monoclinic Li2Sn2Se3 (P21/c, no. 14) was studied in r²SCAN+rVV10, where its ΔHf equals -0.80 eV/atom.